Formula, Symmetry, Case, Method, Result
CdAu5Ce, I-4m2, -, DFT (r2SCAN), formation enthalpy -0.50 eV atom⁻¹
orthorhombic antimony sulfide(001), -, slab: large, the study of adsorption in HSE06+D4 (starting from r²SCAN+rVV10's structures), HSE06-D4 adsorption energy of CO -0.14 eV
CaLiSb(100), Pnma, -, DFT (r2SCAN), surface energy 0.77 J/m²
Ti8CN7, Fm-3m, no spin, DFT (r2SCAN), formation enthalpy -1.84 eV atom⁻¹
W8VBa7O32, P1, -, B3LYP, mass density 6.05 g/cm³; energy relative to competing phases 37 meV atom⁻¹
W4Ta3La7O30, P-1, -, hybrid DFT (HSE06), "calculated smallest direct band-gap energy Eg,dir 5.03 eV; calculated band gap including spin-orbit coupling 4.93 eV; mass density 7.82 g/cm³; energy relative to competing phases 1 meV atom⁻¹"
Cu2BeSiTe4, I-4, -, HSE06 with spin-orbit coupling, calculated energy gap 1.15 eV
AlCdAgTe3, C2221, face: (0 1 1), a search for surface states (r²SCAN+rVV10), calculated total in-gap energy width of surface states 0.00 eV; calculated in-gap extent of occupied surface states above the bulk VBM 0.00 eV; calculated energy depth to which empty surface states extend into the bandgap 0.00 eV
AlMnMgS4, Imma, -, DFT (r2SCAN), largest atomic magnetic moment 3.79 Bohr magnetons; μ0M 0.35 T; Fermi-level spin polarization magnitude 100 %; energy change from FM to the most stable non-FM ordering 30 meV per magnetic atom
Mn16Si15O48P, P1, -, r²SCAN+U, cell volume per atom 11.6 A^3/atom
Zn11CoY, C2/m, -, r²SCAN+rVV10, formation enthalpy -0.20 eV atom⁻¹
GaFe2Si, P4/mmm, -, DFT (r2SCAN), G-modulus 124 GPa; Young's modulus 316 GPa